Simulation summary

Task: estimate the r²SCAN result for Cd2Ge7O16 in P-4b2.
Answer: conduction-band effective mass 0.31 mₑ

Task: estimate the r²SCAN result for RhSbSe in P213.
Answer: conduction-band effective mass 1.90 mₑ

Task: estimate the r²SCAN+rVV10 result for C5H10N2S5 in P-1, No. 2.
Answer: conduction-band effective mass 3.10 mₑ

Task: estimate the r²SCAN+rVV10 result for Li2CdSnBr6 in R3.
Answer: conduction-band effective mass 1.10 mₑ

Task: estimate the r²SCAN result for Ba2ScNbS6 in R-3m, No. 166.
Answer: conduction-band effective mass 0.30 mₑ

Q: What does r²SCAN give for low-cristobalite GaPO4?
A: The conduction-band effective mass is 0.53 mₑ.

Q: What does r²SCAN+U give for MgCo4O8 in C2/m, No. 12?
A: The conduction-band effective mass is 6.20 mₑ.

Q: What does r²SCAN give for CsCuBrF2 in Cmcm, No. 63?
A: The conduction-band effective mass is 3.30 mₑ.

Q: What does r²SCAN give for K2HgTiO4 in C2, No. 5?
A: The conduction-band effective mass is 1.10 mₑ.

Q: What does r²SCAN give for NaCuZrSe2S in C2/m, No. 12?
A: The conduction-band effective mass is 0.83 mₑ.

Q: What does r²SCAN give for SrMg2CrN4 in Pmn21?
A: The conduction-band effective mass is 3.00 mₑ.

Task: estimate the r²SCAN+U result for Na2Sc2MoO6 in C2/m, No. 12.
Answer: conduction-band effective mass 3.60 mₑ